Calculated properties

When a neutral Pt vacancy (site 4 of 4) in Ti2Pt9In (P4/mmm) (24-atom cell) is calculated with DFT (PBEsol), the D(E) averaged from about 0.4 eV below to about 0.4 eV above E<sub>F</sub> is 0.422 states/eV per atom.